bare W(110), Ru atom (bonded to 7 C, and to W of the surface) of intact adsorbed tricarbonyl(2,3-dimethylbutadiene)ruthenium, coverage 0.88 per nm²
functional: r²SCAN+rVV10
remark: at best metastable, as a reacted form is lower
shortest Ru–C bond length: 1.99 Å
maximum bond distance r<sub>max</sub>(Ru–C): 2.23 Å
adsorbate–substrate bond distance d(Ru–W): 2.73 Å
vertical offset Δz from the highest non-H atom of the pre-adsorption surface: 2.3 Å